First-principles data

nickel copper telluride (NiCuTe) [F-43m], P = 15 GPa by SevenNet-l3i5 (machine-learned potential) → volume 15 Å³ per atom